First-principles data

Within HSE06 ΔSCF on r2SCAN+rVV10 geometries, a C atom (in C5H7O2; bonded to O and 2 C; one of 2 alike) of reacted acetylacetone (enol) (split into C5H7O2 (on Si) and H (on O)) on dried amorphous SiO$_{2}$ substrate with exposed, strained silicon sites and 1.4 × 10¹⁴ free OH groups per cm² (adsorption density 0.69 nm⁻²) (remark: not checked against measurements; one small patch, and a learned potential made the glass; the surface is metastable, as it has a lower form; other products may be lower; less sure, as electrons probably drifted into a level that the hole pulls down) is found to have a C 1s photoelectron peak shift on the binding-energy scale, measured from C bonded to O and 2 C in Hacac vapour with heavy neighbours 1.25, 1.43 and 1.50 Å away of 0.81 eV.
The band of the symmetric N-H stretch of NH2 bonded to Si (2 modes per cell) at the reacting site after the step N-H* + HfCl4 → N-HfCl3* + HCl on Si(100)-(2×1) surface made up of H–Si–Si–NH$_{2}$ dimers with all NH$_{2}$ groups on one side of the row (cell covering 1.2 square nanometres) was studied in r2SCAN+rVV10 (remark: the product may have lower forms), where its mean bond length ⟨r⟩ of the stretching bonds equals 1.013 angstrom and its bond-parallel Cartesian force constant k$_{∥}$ between the two bonded atoms equals 41.6 eV/Å².
Within r2SCAN+rVV10, a single Ta adatom on Ru(0001), with a full layer of H in fcc hollows (remark: the adatom is metastable, as it's lower once it enters or rearranges the surface) is found to have a shortest distance to an Ru atom at the most stable adsorption site of 2.37 angstrom, a height h at the preferred adsorption site, above the top atom of the clean surface of 0.86 angstrom, a Bader charge at the most stable site of 1.04 e and an absolute value of the Hirshfeld-projected spin moment on the adatom, most stable site of 0.00 Bohr magnetons.
Within LAK on r2SCAN geometries, an In atom (bonded to 5 O; 2.69 Å from the defect) at interstitial H (charge +1; as a hydroxyl; nearest metals In at 2.6 Å, In at 2.7 Å, In at 2.7 Å, Zn at 2.9 Å and Ga at 3.0 Å) in amorphous In-Ga-Zn-O (In:Ga:Zn = 3:1:2) (remark: such values missed their lab check, which had only other elements; a learned potential made the glass; the structure isn't a minimum in HSE06) is found to have a ¹¹⁵In NQCC (C_Q) of 201 MHz.
Within HSE06 on r2SCAN geometries, an In atom (with a share of the trapped electrons; neighbours O at 2.16, 2.18, 2.20 and 2.29 Å; nearest metal Ga at 2.64 Å; 2.96 Å from the defect) at interstitial H (charge -1; as a hydroxyl; nearest metals Zn at 2.7 Å, In at 2.8 Å, Ga at 2.8 Å, In at 3.0 Å and Zn at 3.1 Å) in amorphous InGaZnO4 of low density (5.24 g/cm³) (remark: such values missed their lab check, which had only other elements; a learned potential made the glass; metals trap two of the electrons, and in HSE06 such forms are almost never as stable as charge +1; includes a lasting rearrangement of the glass) is found to have a ¹¹⁵In NQCC (C_Q) of -298 MHz and a quadrupolar asymmetry parameter η$_{Q}$ of 0.23.
Within PBE0-D3(BJ)/SMD//B3LYP-D4, the aqueous cleavage of the Ge-F bond of [GeF5-F]²⁻ by acid hydrolysis with H3O⁺ (3 further explicit waters, etchant at 1 mol/L, an alternative to the lowest path found, dissociative path) (remark: this method missed its lab check; the vibrations don't confirm a saddle) is found to have a Gibbs energy of activation at 25 °C taken as the largest increase from the reactants or any preceding minimum of 70.7 kJ mol⁻¹.
Within PBEsol ΔSCF on HSE06 geometries, a Si atom (bonded to 4 O at 1.58 to 1.75 Å; 2.3 Å from the defect's centre; 2.5 Å into the amorphous SiO2 from the interface) at interstitial H (charge +1; 1.2 Å into the amorphous SiO2 from the interface) in a stack of SiO$_{2}$/Si(111) (remark: atoms' shifts narrowly missed their lab check; one small model of the interface; a lower structure may be missing; the frozen core made Si's shifts 12% too large in test molecules; includes this model's interface dipole) is found to have a Si 2p core-level shift relative to the mean binding energy inside defect-free Si of 4.49 eV, a Si 2p binding energy shift due to initial-state effects, relative to the line averaged over the silicon interior before the defect is introduced of 2.49 eV and a final-state contribution to the Si 2p core-level shift relative to the mean line inside defect-free Si of 2.00 eV.
Within PBEsol on HSE06 geometries, N on Si's site in beta-Si3N4 (space group P63/m) (charge -2, spin 1/2, about C1 symmetry, nucleus: N with 1 N at 1.43 Å and 2 Si at 1.73 to 1.78 Å, 1.43 Å from the atom with the most spin) is found to have an isotropic part of the nitrogen-14 hyperfine tensor of -3.70 MHz, a dipolar hyperfine coupling T of ¹⁴N (A∥ = A$_{iso}$ + 2T) of 3.80 MHz, an e²Qq/h (¹⁴N) of 3.86 MHz and a Voronoi atomic spin population ρ of 0.075 electrons.
Within ωB97M-V//PBE0-D3(BJ), the gas-phase reaction HfCp(OtBu)3 → HfCp(OtBu)2 + OtBu (remark: not checked against measurements) is found to have a BDE at 298 K of 478.3 kJ mol⁻¹, a ΔG$_{rxn}$ at 298 K and 1 bar of 419 kJ mol⁻¹, a ΔG$_{rxn}$ at 500 K and 1 bar of 377 kJ mol⁻¹ and a ΔG$_{rxn}$ at 700 K and 1 bar of 334 kJ mol⁻¹.
Within r2SCAN with semicore states, a Zn atom (bonded to 4 O at 1.98 to 2.05 Å) in amorphous In-Ga-Zn-O (In:Ga:Zn = 1:1:4) (sample 3, generated by quenching, no defect introduced) (remark: such values missed their lab check; a learned potential made the glass) is found to have a C_Q(⁶⁷Zn) of 14.2 MHz.
Within r²SCAN, a Si dangling bond (backed by three Si) near the interface of Al2O3 on Si(001) (0.5 Å into the Si from interface 2, the lower (001) face of Si against Al2O3, total charge 0, reaction: Si• + HF → Si-F + H) (remark: one path at one site in one model; the released atom ends up bonded, not free; an end point may not be fully relaxed; more than one step, with one saddle converged; not checked against measurements) is found to have a transition-state energy relative to the isolated neutral dangling bond and gas-phase HF of -0.15 eV.
Within r²SCAN, ZrO$_{2}$ in the tetragonal P42/nmc phase with 3.12% magnesium and 6.25% niobium substitution on the cation sublattice (cell and ions relaxed to zero stress, single Zr$_{29}$Nb$_{2}$MgO$_{64}$ SQS cell) (remark: not checked against measurements) is found to have a pseudocubic lattice parameter, shortest axis of 5.082 angstrom, an intermediate-length cell edge in the pseudocubic setting of 5.082 angstrom and a largest pseudocubic lattice parameter of 5.228 angstrom.